Simulation summary

Within r²SCAN+rVV10, tetragonal HgCs₂SiO₄ in I4̄ is found to have a mean atomic volume of 18.4 Å³/atom. Within DFT (PBE), LaOsB in P4/nmm is found to have a ΔEf of -0.25 eV atom⁻¹.